orthorhombic NiSi (space group No. 62), unsupported 1.84-nm-thick nanosheet with (010) faces, made, 11 atomic layers, with 3.5 H atoms/nm² adsorbed in an ordered layer on the top face, 300 K, current along [100], by projection on atomic spheres | r2SCAN | ballistic conductance projected onto the H adsorbate, normalized to the total: 0.1 % | G_layer/G_total (ballistic, layer 1 from the top, Ni/Si): 10.0 % | G_layer/G_total (ballistic, layer 2 from the top, Ni/Si): 8.1 % | G_layer/G_total (ballistic, layer 3 from the top, Ni/Si): 8.0 % | G_layer/G_total (ballistic, layer 4 from the top, Ni/Si): 8.3 % | G_layer/G_total (ballistic, layer 5 from the top, Ni/Si): 8.7 %
A-La2O3, H interstitial defect neighboring an O vacancy, charge -2, spin 3/2, on the O site with 4 La at a mean 2.39 Å, about C3v symmetry, nucleus: O with 4 La at 2.33 to 2.43 Å, 4.65 Å from the atom with the most spin, mean of 6 alike | HSE06 (remark: the ground state is unsure) | ¹⁷O isotropic hyperfine coupling constant: -0.58 MHz | electron–nuclear dipolar coupling constant T for ¹⁷O (A∥ = A_iso + 2T): -0.59 MHz | CQ(¹⁷O): 0.59 MHz | nuclear quadrupole coupling asymmetry η: 0.60 | atomic spin population (Voronoi partitioning): 0.044 electrons | atomic p spin population ρp (PAW sphere): 0.006 electrons
gas-phase dissociative ionization e⁻ + Al(CH2Ph)Cl2 → AlCl2⁺ + CH2Ph + 2 e⁻ | PBE0-D3(BJ)//ωB97X-D3(BJ) (remark: not checked against measurements) | thermodynamic energy threshold E_thr at 0 K: 10.80 eV
the first transition state in the aqueous cleavage of the P-O bond of PO(OH)2-OSi(OH)3 (a cluster model of phosphosilicate glass) by HF2⁻, 3 further explicit waters, etchant at 1 mol/L, associative path; at this point: P-F forms and H transfer | B3LYP-D4/C-PCM | P(central)–O(leaving) bond length: 1.625 Å | modulus of the imaginary frequency ωi: 222 1/cm | forming P–F bond distance: 2.103 Å | angle between the incoming and leaving groups at the reaction center: 170 °
elementary step AlClF2* → AlF2* + Cl* at the Al/Ni-terminated (110) surface of NiAl | rev-vdW-DF2 (remark: this method puts whole depositions too far uphill) | ΔE of reaction with adsorbates at infinite separation: 0.42 eV
silicon (100) surface in the 2×1 reconstruction with one fluorine atom bonded to each dimer atom, surface Si atom (bonded to 2 Si, and to O of the adsorbate; 1.4 Å below the adsorbate-free surface's top heavy atom) beside intact adsorbed MoO2Cl2, coverage 0.85 per nm² | PBEsol ΔSCF on r2SCAN+rVV10 geometries (remark: its lab check passed, but had no case like this; a bond of the surface opens) | Si 2p3/2 core-electron binding energy (CEBE) from the adsorbate-free substrate's vacuum level on a scale anchored to one measured line: 106.16 eV | Si 2p3/2 relative binding energy (substrate line set to zero): 0.52 eV
CH3I(ads) on IrAl(110) with Al/Ir termination | rev-vdW-DF2 (remark: this method missed its lab check on binding energies) | adsorption Gibbs free energy ΔG_ads(T, p) at T = 200 °C and p = 10 Pa, harmonic approximation: 0.22 eV | adsorption Gibbs free energy ΔG_ads(T, p) at T = 300 °C and p = 10 Pa, harmonic approximation: 0.44 eV | adsorption Gibbs free energy ΔG_ads(T, p) at T = 400 °C and p = 10 Pa, harmonic approximation: 0.66 eV
surface reaction WOF4* + Zn* ⟶ WOF3* + ZnF* on the W(110) slab | RPBE//rev-vdW-DF2 (remark: this method puts whole depositions too far uphill) | ΔE of reaction with adsorbates at infinite separation: -0.59 eV